Computed values

SnY4SbS2 (space group P2/m) was studied in vdW-DF3-opt2, where its E$_{form}$ equals -1.57 eV/atom. Within HSE06, Ba$_{3}$CoC$_{4}$ (space group C2/m, no. 12) is found to have a volume of 20.8 Å3/atom. Within LMBJ, magnesium metagermanate (MgGeO$_{3}$) (space group P2$_{1}$/m, no. 11) (+3% strain applied along the [010] axis) is found to have a conduction-band effective mass of 0.52 m0. Within PET-MAD-S 1.6 (machine-learned potential), Ag$_{2}$CuIn$_{2}$ (space group C2/m, no. 12) ((010) in-plane biaxial strain of -1.5%) is found to have a total energy per atom referenced to zero strain of 2.192 meV/atom and an average in-plane normal stress (+ tensile, − compressive) of -1.239 GPa. CrRh2S4 (space group Fd-3m) was studied in PET-OMat-S (machine-learned potential), where its softest optical mode frequency at q = 0 (negative if unstable) equals -132.2 cm^-1. Within r2SCAN+rVV10, Ag$_{8}$Ge (space group I4/mmm, no. 139) (cell parameters taken from Pd$_{8}$Ge) is found to have a density of states N(E) averaged over approximately E$_{F}$ ± 0.2 eV of 0.221 states/eV per atom. Within LDA+SOC, UNi$_{4}$Zn (space group F$\bar{4}$3m, no. 216) ((001) in-plane biaxial strain of +2.4%) is found to have a density of states N(E) averaged over approximately E$_{F}$ ± 0.2 eV of 1.262 states/eV per atom, a total energy per atom referenced to zero strain of 10.85 meV/atom and an average in-plane normal stress (+ tensile, − compressive) of 5.455 GPa. Within HSE06+D3(BJ), C$_{4}$H$_{8}$Cl$_{2}$N$_{8}$Zn (space group P2$_{1}$/c, no. 14) (3 GPa) is found to have a calculated energy band gap of 5.78 eV.